First-principles data

Crystal; Space group; Case; Method; Remark; Substitution energy [eV]
NiAs-type AlAs; P63/mmc, no. 194; arsenic-site bromine, 1 in every 24 substituted; OFR2; doubtful: it includes the strain energy of another functional's geometry; -0.6
PtCu3; Pm-3m; Ca substituting for Cu, 1 in 24; optPBE-vdW; doubtful: it includes the strain energy of another functional's geometry; -0.5
monoclinic MgCdHgTe₃; No. 8; Cu_Hg, 1 in 6; hybrid DFT (HSE06); doubtful: it includes the strain energy of another functional's geometry; 1.1
orthorhombic TaIrSi; No. 62; vanadium on the tantalum site, 1 in 8; DFT-PBEsol; -; 0.6
trigonal ZrNbTe₄; No. 164; vanadium on the niobium site, 1 in 4; BEEF-vdW; doubtful: it includes the strain energy of another functional's geometry; 0.2
hexagonal ZrSe₂; No. 194; P_Se (site 2 of 2), 1 in 24; HSE06+D3(BJ); doubtful: it includes the strain energy of another functional's geometry; 1.9
trigonal In₂GaSb₃; No. 156; Hg_Ga (site 1 of 2), 1 in 8; MS1; doubtful: it includes the strain energy of another functional's geometry; 0.4
body-centered cubic Au; -; Sn_Au, 1 in 54; PET-OMAD-S (machine-learned potential); -; -0.3